First-principles data

Task: estimate the r²SCAN+U+rVV10 result for monoclinic manganese indium chloride (Mn3In2Cl8) [C2/m, no. 12].
Answer: net magnetic moment μ 0.00 μB per atom

Q: What does DFT (r2SCAN) give for orthorhombic intermetallic BaLa5Zn6 [Cmmm, no. 65]?
A: The net magnetic moment μ is 0.02 μB per atom.

Task: estimate the r²SCAN+rVV10 result for Y6AlSb2 [P-62m].
Answer: net magnetic moment μ 0.66 μB per atom

Task: estimate the DFT (r2SCAN) result for Sr3IrO6 [P1].
Answer: net magnetic moment μ 0.00 μB per atom

Q: What does DFT (r2SCAN) give for orthorhombic intermetallic Ti12ZnSn3 [Pmmm, no. 47]?
A: The net magnetic moment μ is 0.13 μB per atom.

Q: What does r²SCAN+U give for tetragonal Al1 Ca3 Fe1 O12 Si1 Zr2 [I-42d, no. 122]?
A: The net magnetic moment μ is 0.00 μB per atom.

Task: estimate the r²SCAN+U result for triclinic lithium iron iridium oxide (Li3FeIrO5) [P-1, no. 2].
Answer: net magnetic moment μ 0.00 μB per atom

Task: estimate the DFT (r2SCAN) result for monoclinic potassium lanthanum osmium oxide (KLa2OsO6) [P2_1/c, no. 14].
Answer: net magnetic moment μ 0.00 μB per atom

Q: What does DFT (r2SCAN) give for Sr2VS4 [Pnma]?
A: The net magnetic moment μ is 0.14 μB per atom.

Q: What does DFT (r2SCAN) give for hexagonal yttrium tin carbide (Y5Sn3C) [P6_3/mcm, no. 193]?
A: The net magnetic moment μ is 0.06 μB per atom.

Q: What does DFT (r2SCAN) give for monoclinic intermetallic Sc3Zr [P2_1/m, no. 11]?
A: The net magnetic moment μ is 0.41 μB per atom.

Q: What does DFT (r2SCAN) give for monoclinic intermetallic Fe4Ni5Pt [C2/m, no. 12]?
A: The net magnetic moment μ is 1.59 μB per atom.

Q: What does DFT (r2SCAN) give for tetragonal intermetallic Mg8Co [I4/mmm, no. 139]?
A: The net magnetic moment μ is 0.00 μB per atom.

Task: estimate the r²SCAN+U+rVV10 result for monoclinic manganese chromium oxide (Mn5CrO12) [C2/m, no. 12].
Answer: net magnetic moment μ 0.94 μB per atom

Task: estimate the DFT (r2SCAN) result for Y4Mg5 [I4/mmm].
Answer: net magnetic moment μ 0.11 μB per atom

Q: What does r²SCAN+U give for monoclinic lanthanum nickel cobalt oxide (La2NiCoO6) [P2_1/c, no. 14]?
A: The net magnetic moment μ is 0.30 μB per atom.